Simulation summary

Ag<sub>2</sub>CuIn (space group I4/mmm)
functional: DFT-PBEsol
electronic density of states near the Fermi level (within about 0.2 eV): 0.299 states/eV per atom
avg. Fermi velocity v<sub>F</sub>: 11.80 10⁵ m/s
elastic stiffness constant C<sub>11</sub>: 119.0 GPa
elastic stiffness constant C<sub>12</sub>: 120.4 GPa
elastic stiffness constant C<sub>13</sub>: 101.7 GPa
elastic stiffness constant C<sub>33</sub>: 130.7 GPa

NbSi (space group Pm-3m)
functional: DFT-HSE06
electronic density of states near the Fermi level (within about 0.2 eV): 0.595 states/eV per atom
avg. Fermi velocity v<sub>F</sub>: 5.919 10⁵ m/s